{"formula": "reaction IrCp(CO)2* + O* → Ir(cyclo[CCHCHCHCH])(CO)2* + OH* on Ir(111)", "xc": "r²SCAN+rVV10//rev-vdW-DF2", "remark": "this method puts whole depositions too far uphill", "ΔE of reaction with adsorbates at infinite separation [eV]": -0.15}
{"formula": "CH2* → CH* + H* on the Si-terminated C54-TiSi2(111) surface", "xc": "optB88-vdW//rev-vdW-DF2", "remark": "not checked against measurements", "ΔE of reaction with adsorbates at infinite separation [eV]": -0.02}
{"formula": "surface decomposition of MoO2Cl2* to MoOCl2* + O* on the Si termination of Mo3Si(110)", "xc": "rev-vdW-DF2", "remark": "this method puts whole depositions too far uphill", "ΔE of reaction with adsorbates at infinite separation [eV]": 0.03}
{"formula": "dissociation of adsorbed AlH(CH3)Cl into adsorbed AlH(CH3) and an adsorbed Cl atom on Al-terminated γ-TiAl(110)", "xc": "optB88-vdW//rev-vdW-DF2", "remark": "this method puts whole depositions too far uphill", "ΔE of reaction with adsorbates at infinite separation [eV]": 0.20}
{"formula": "otherwise H-covered GaN(0001), with one Sc atom in the nearest like top site that isn't bonded to the site", "case": "reaction NH2* + H* → NH3(g) (recombinative desorption) at two neighbouring top atoms (Ga-NH2 and Ga-H), H on three top atoms in four, 1.05 nm² cell", "xc": "RPBE//r²SCAN+rVV10", "remark": "not checked against measurements; the surface rearranged as it relaxed", "ΔE_rxn (separated products) [eV]": 2.11, "ΔEr to the adsorbed product state, prior to desorption [eV]": 1.72, "desorption energy of the volatile product [eV]": 0.39}
{"formula": "amorphous AlN", "case": "reaction Al-N + NH3 → Al-NH2 + H-N of one molecule with one Al-N bond, at one 1.86 Å bond picked for a low transition state, with the attacked Al bonded to 4 N, and the leaving N to 4 Al at angles of 86°, 107° and 162° to the bond", "xc": "rev-vdW-DF2 on r²SCAN+rVV10 geometries", "remark": "the same calculation in r2SCAN+rVV10 missed its lab check on reaction energies; a learned potential made the glass; other bonds change too; the search is unsure in glasses with a metal; the attacked bond doesn't fully break", "reaction energy relative to the gas-phase molecule and the pristine glass (negative = exothermic) [eV]": -0.19}
{"formula": "a-HfO2 slab with 6.7 surface OH per nm²", "case": "reaction O-H* + Hf(MeCp)2Me(OMe) → O-Hf(MeCp)2(OMe)* + CH4 (Hf(MeCp)2Me(OMe) = methoxo(methyl)bis(methylcyclopentadienyl)hafnium) at a full inhibitor layer of acetylacetone (enol) (bound by Hacac + OH* → C5H7O2* + H2O; 3.3 per nm²), less one molecule per cell,, 1.19 nm² cell", "xc": "optB88-vdW//r²SCAN+rVV10", "remark": "not checked against measurements; one patch of a glass that a learned potential made; the separated products may be too high", "E(separated products) − E(separated reactants) [eV]": -1.41}
{"formula": "hydrogenated amorphous silicon carbon nitride (SiCN:H) with 21 at.% H (model composition Si46N32C26H28)", "case": "reaction Si-N + NH3 → Si-NH2 + H-N of one molecule with one Si-N bond, lowest found in a search over such bonds", "xc": "r²SCAN+rVV10", "remark": "this method missed its lab check on reaction energies; the glass is a bond-switching model; this glass's gap and easiest reactions may be those of defects", "reaction energy relative to the gas-phase molecule and the pristine glass (negative = exothermic) [eV]": -1.17}